Calculated properties

1. clean Ru(0001) surface, reaction Ta(NMe2)5 → Ta(NMe2)4* + NMe2* (Ta(NMe2)5 = pentakis(dimethylamido)tantalum), 1.01 nm² cell: RPBE//r²SCAN+rVV10 (remark: not checked against measurements) reaction energy (from the separated reactants to the adsorbed products) 1.52 eV
2. reaction MoH(EtCp)* → Mo(EtCp)* + H* on Mo(110): r²SCAN+rVV10//rev-vdW-DF2 (remark: this method puts whole depositions too far uphill) reaction energy (each species adsorbed separately) 0.04 eV